Computed values

Task: estimate the r2SCAN+U result for yttrium copper oxide (Y2Cu2O5) [Pna21, #33].
Answer: shear modulus G 54 GPa and Young's modulus E 143 GPa

Task: estimate the r2SCAN result for ordered Ga0.2Al0.8 [I4/mmm, #139].
Answer: shear modulus G 28 GPa and Young's modulus E 76 GPa